regular-density glassy SiO2 (structure created by bond switching), one CO2 molecule, at one cell's bottleneck, in a ring of 7 Si and 7 O atoms, centred 2.42 Å from the nearest atom of the undisturbed glass, closest contact C to O 2.55 Å by PBE0-D3(BJ) on r2SCAN+rVV10 geometries (remark: not checked against measurements; the glass is a bond-switching model) -> barrier to permeation (highest point of the easiest path through the glass, relative to the free gas) 0.75 eV, barrier to diffusion (highest point of the easiest path through the glass, relative to the lowest site) 1.16 eV
ordered inverse spinel Zn2SnO4 (space group P4_122, No. 91), substitutional strontium on the tin site (Sr_Sn) by DD-RSH-CAM (remark: this charge state isn't settled) -> distance from the Sr atom to its nearest neighbour, O (charge -1) 2.29 Å, displacement of the Sr atom from the lattice site (charge -1) 0.14 Å, distance from the Sr atom to its nearest neighbour, O (charge -2) 2.31 Å, displacement of the Sr atom from the lattice site (charge -2) 0.15 Å
2H-WS2, substitutional scandium on the tungsten site (Sc_W) by DD-RSH-CAM + a hydrogenic model with r2SCAN's band mass (remark: less sure for a partly filled d or f shell; this method missed its lab check) -> transition level above valence band (0/-1) 0.09 eV, transition level below conduction band (0/-1) 1.52 eV
gaseous YI3⁺, doublet, cation of: yttrium triiodide by ωB97X-D3(BJ) -> zero-point energy 0.053 eV
organosilicate glass (SiCOH) with two methyl groups to three Si (modelled as Si27C18O45H54), one HCl molecule by rev-vdW-DF2 on r2SCAN+rVV10 geometries (remark: not checked against measurements; the glass is a bond-switching model; in some cells one of the path's saddles is unconfirmed, so the barrier may be too low, or a lower path may be missing, or the top is approximate, as no saddle converged, or what the saddle joins is unconfirmed) -> barrier to permeation (highest point of the easiest path through the glass, relative to the free gas, median over 5 cells) 0.15 eV, barrier to diffusion (highest point of the easiest path through the glass, relative to the lowest site, median over 5 cells) 0.56 eV
bare TiN(100) surface, WF6 adsorbed on a full inhibitor layer of aniline (bound by aniline → C6H6N* + ½ H2; 4.5 per nm²), 1.78 nm² cell by transition-state theory on rev-vdW-DF2//r2SCAN+rVV10 (remark: not checked against measurements; with estimated vibrations) -> Arrhenius activation energy of molecular desorption (400 °C) 0.33 eV, log10 of the rate constant of molecular desorption in s⁻¹ (250 °C) 12.2, log10 of the rate constant of molecular desorption in s⁻¹ (400 °C) 13.0
a free-standing (011) film of 3 cation layers cut from monoclinic (P21/c) HfO2, bare by one-shot HSE06 on r2SCAN+rVV10 orbitals and geometries (remark: not checked against measurements; the k-mesh can miss a band edge) -> ionisation energy (face with the higher vacuum level) 7.93 eV, ionisation energy (face with the lower vacuum level) 7.28 eV, electron affinity (face with the higher vacuum level) 2.87 eV, electron affinity (face with the lower vacuum level) 2.22 eV, calculated band gap (counting any surface states) 5.06 eV
isolated system of one neutral palladium atom and one neutral indium atom, lowest electronic state found, classical scattering by the repulsive part of the potential, by centre-of-mass energy by scalar-relativistic r2SCAN (remark: not checked against measurements) -> momentum-transfer cross section (at 100 eV) 5.30 Å², momentum-transfer cross section (at 300 eV) 3.42 Å², momentum-transfer cross section (at 1000 eV) 1.91 Å², momentum-transfer cross section (at 3000 eV) 1.05 Å²
gas-phase reaction RuCpMe(CO)2 → RuCpMe(CO) + CO by PBE0-D3(BJ) -> Ru-C distance to the leaving ligand in the reactant 1.852 Å, total Wiberg-Mayer bond order to the leaving ligand 1.09, relaxed force constant of the bond that breaks 349 N/m, Bader charge on the leaving ligand in the reactant -0.18 e, electronic dissociation energy to unrelaxed fragments 269 kJ/mol
Au (space group Fm-3m), 1/2⟨110⟩ edge dislocation, Burgers vector 1/2⟨110⟩, line along ⟨112⟩, glide plane (111), dipole array with cores 26 Å apart by RPBE on PBEsol geometries (remark: not checked against measurements) -> line energy (core and elastic parts) 0.264 eV/Å
amorphous InGaZnO4 (cooled at 270 K/ps), In atom (bonded to 5 O at 2.08 to 2.24 Å), defect-free, quenched sample 8 by DFT (r2SCAN) (remark: such values missed their lab check, which had only other elements; a learned potential made the glass) -> quadrupole coupling C_Q of ¹¹⁵In 235 MHz, field-gradient asymmetry η 0.71
the reaction CH2CH(CH)O* + O* → CH2CH(C)O* + OH* on Rh(211) by harmonic transition-state theory on rev-vdW-DF2 (remark: this method missed its lab check on barriers) -> log10 of the forward rate constant in s⁻¹ (200 °C, per site at unit coverages) 0.2, log10 of the forward rate constant in s⁻¹ (300 °C, per site at unit coverages) 2.4, log10 of the forward rate constant in s⁻¹ (400 °C, per site at unit coverages) 4.0, log10 of the backward rate constant in s⁻¹ (300 °C, per site at unit coverages) -3.0
bare Ru(0001) surface, isopropoxodimethylaluminium adsorbed on a full inhibitor layer of acetylacetone (enol) (bound by Hacac → C5H7O2* + ½ H2; 2.5 per nm²), 1.57 nm² cell, gas at 10 Pa by transition-state theory on optB88-vdW//r2SCAN+rVV10 (remark: not checked against measurements; with estimated vibrations) -> log10 of the equilibrium fractional coverage by the intact molecule, ignoring reactions (250 °C) -1.0
surface reaction Ni(CH2CHCH2)2* + H* ⟶ Ni(CH2CHCH2)* + CH3CHCH2* on the Al/Ni-terminated NiAl(110) slab by rev-vdW-DF2 -> Ni-C distance in the transition state (breaking bond) 2.34 Å, C-H distance in the transition state (forming bond) 1.50 Å, magnitude of the transition state's imaginary frequency (rigid slab) 821 cm-1, net Bader charge on the adsorbate in the transition state -0.86 e, zero-point correction to the forward barrier 0.00 eV
the gas-phase dissociation LaCl2(SH) → LaCl(SH) + Cl by B2GP-PLYP-D3(BJ)//ωB97X-D3(BJ) (remark: not checked against measurements) -> bond dissociation energy at 0 K 5.26 eV
MFM capacitor at V = 0 (film: Pca21 Hf0.5Zr0.5O2 (001), both electrodes: TaN (111) with Ta termination), 8 cation planes thick, ordered alloy, rock-salt TaN strained to fit the film, abrupt single-domain model, polarization counted from cubic fluorite by PBEsol on r2SCAN+rVV10 geometries (remark: the same calculation in r2SCAN+rVV10 missed its lab check; an electrode reconstructed; includes any change in the interface's bonding) -> change in the electron barrier on polarization switching (pointing away from the electrode minus toward it) -0.57 eV
Co-decorated Σ11 (332)[1-10] STGB of FCC Cu, 0.83 solute atoms per nm² by RPBE (remark: the same calculation in r2SCAN missed its lab check; the solute's site lies off the boundary plane) -> segregation energy from its most stable site in bulk Cu (negative if bound) (most stable site) 0.00 eV
gaseous GaCl2(OCH2CF3), name: dichloro(2,2,2-trifluoroethoxo)gallium by ωB97M-V without VV10//ωB97X-D3(BJ) -> dipole moment 1.90 D
hexafluorobutadiene adsorbed on bare Ge(100), with buckled dimers (p(2×2)), coverage 0.78 per nm², intact by RPBE-D3//r2SCAN+rVV10 (remark: the same calculation in r2SCAN+rVV10 missed its lab check) -> adsorption energy (negative if bound) -1.46 eV
perovskite SrTiO3:Zr (1 Zr_Ti per 4 f.u.), (001) film at -1% biaxial strain, space group P1, pseudocubic axes a ≤ b, single domain at 0 K and fixed strain by DFT (LDA) (remark: the same calculation in r2SCAN+rVV10 missed its lab check; for one orientation of the dopants; the cell is polar, so this may be a frozen ferroelectric's response; r2SCAN+rVV10 missed a lab check of how strain shifts anatase's soft mode; omits the quantum motion that keeps real SrTiO3 non-polar) -> polarization induced by 1 MV/cm (normal to the film, in the softer sense) 4.61 μC/cm², energy density stored at 1 MV/cm (normal to the film, in the softer sense) 2.44 J/cm³
gas-phase protolysis CoCp2 + HI → CoCpI + CpH by r2SCAN-D4//ωB97X-D3(BJ) (remark: the same calculation in ωB97M-V missed its lab check on activation energies) -> activation enthalpy at 298 K (from separated reactants, quartet path) 84.3 kJ/mol
the aqueous cleavage of the Si-O bond of Si(OSiH3)F2-OSiH3 (a cluster model of SiO2) by HF, no further explicit waters, etchant at 1 mol/L, associative path by ωB97M-V/SMD//B3LYP-D4 (remark: this method missed its lab check) -> electronic energy of the reactant complex relative to the separated reactants -11.1 kJ/mol, electronic energy of the first transition state relative to the separated reactants (Si-F forms and H transfer) 68.9 kJ/mol, electronic energy of the intermediate relative to the separated reactants (adduct) -27.0 kJ/mol, electronic energy of the second transition state relative to the separated reactants (Si-O breaks) -22.8 kJ/mol, electronic energy of the product complex relative to the separated reactants -33.8 kJ/mol
CO on the Si-terminated (111) surface of CoSi2 precovered with 8.1 O/nm², 1.12 nm² cell by rev-vdW-DF2 (remark: the surface itself rearranges; the layer rearranges into a lower form than its reference; the layer has a lower arrangement that the search missed; the search may have missed a lower arrangement of the layer; may include a further rebuilding of the surface) -> shortest bond from adsorbate C to surface Co 1.75 Å, C-O bond length within the adsorbate 1.16 Å
ZrSi (space group Cmcm, No. 63), off-center substitutional Cl at the Zr site by r2SCAN + defect scattering theory (remark: not checked against measurements) -> residual resistivity in the dilute limit (averaged over directions) 55.8 μΩ cm per at.%, residual resistivity in the dilute limit (along a) 69.1 μΩ cm per at.%, residual resistivity in the dilute limit (along b) 52.8 μΩ cm per at.%, residual resistivity in the dilute limit (along c) 45.5 μΩ cm per at.%
the gas-phase reaction BH2(iBu) → BH + isobutane by ωB97M-V//PBE0-D3(BJ) (remark: not checked against measurements) -> reaction enthalpy at 298 K 355.3 kJ/mol, Gibbs energy of reaction at 298 K and 1 bar 319 kJ/mol, Gibbs energy of reaction at 500 K and 1 bar 293 kJ/mol, Gibbs energy of reaction at 700 K and 1 bar 269 kJ/mol
removal of one neutral OH fragment from the free Mg(OH)2⁻ ion to leave Mg(OH)⁻ by ωB97M-V//ωB97X-D3(BJ) (remark: not checked against measurements) -> dissociation energy at 0 K 3.71 eV
ZrO2 in non-crystalline form, reaction Zr-O + H2O → Zr-OH + H-O of one molecule with one Zr-O bond, at one 2.02 Å bond picked as typical, with the attacked Zr bonded to 7 O, and the leaving O to 3 Zr at angles of 107° and 145° to the bond by rev-vdW-DF2 on r2SCAN+rVV10 geometries (remark: the same calculation in r2SCAN+rVV10 missed its lab check on reaction energies; a learned potential made the glass; other bonds change too; the search is unsure in glasses with a metal; the attacked bond doesn't fully break) -> reaction energy (from the free gas and the empty glass, negative if favourable) 0.60 eV
non-crystalline In–Ga–Zn oxide with [In]:[Ga]:[Zn] = 2:1:2, O atom (bonded to 1 In and 3 Zn; 3.04 Å from the defect) at interstitial H (charge -1; as H on metal; nearest metals In at 1.9 Å, In at 2.0 Å, Zn at 3.1 Å, Zn at 3.2 Å and In at 3.3 Å) by DFT (r2SCAN) (remark: such values missed their lab check; a learned potential made the glass; the structure isn't a minimum in HSE06; usually not the lowest form at this charge) -> quadrupole coupling C_Q of ¹⁷O 1.03 MHz, field-gradient asymmetry η 0.46
near-interface O vacancy at Al2O3 on cation-terminated In0.5Ga0.5As(001), 0.1 Å into the In0.5Ga0.5As from interface 1, the upper cation-terminated (001) face of In0.5Ga0.5As against Al2O3, total charge +2, reaction: H in the O vacancy + H on a nearby anion → the vacancy + H2 by r2SCAN + harmonic transition-state theory (remark: one path at one site in one model; only H's modes are counted, with one too many at the saddle; no tunnelling; not checked against measurements) -> kinetic isotope effect on the forward rate, hydrogen over deuterium (at 125 °C) 2.1, kinetic isotope effect on the forward rate, hydrogen over deuterium (at 400 °C) 1.5
O vacancy with added NH near the a-HfO2/a-In3GaZn2O8 interface, 0.5 Å into the amorphous In3GaZn2O8 from interface 1 by hybrid DFT (HSE06) (remark: one site in one model; the passivant doesn't stay bonded at the defect; this method missed its lab check) -> isotropic N-14 hyperfine coupling of the atom with the most spin (charge state +3) 27.5 MHz
gas-phase dissociation IrCp(CO)(PH3) → IrCp(CO) + PH3 by B2GP-PLYP-D3(BJ)//ωB97X-D3(BJ) (remark: not checked against measurements; a ground state's spin is unsure) -> bond dissociation energy at 0 K 2.84 eV
Si–Cl bond-breaking reaction of SiCl(OH)2-Cl with HF in water, 3 further explicit waters, etchant at 1 mol/L, associative path by PBE0-D3(BJ)/SMD//B3LYP-D4 (remark: this method missed its lab check) -> Gibbs energy of the reactant complex relative to the separated reactants (25 °C) 11.2 kJ/mol, Gibbs energy of the first transition state relative to the separated reactants (Si-F forms and 2 H transfers, 25 °C) 47.0 kJ/mol, Gibbs energy of the intermediate relative to the separated reactants (adduct, 25 °C) -1.2 kJ/mol, Gibbs energy of the second transition state relative to the separated reactants (Si-Cl breaks, 25 °C) 1.6 kJ/mol, Gibbs energy of the product complex relative to the separated reactants (25 °C) -37.4 kJ/mol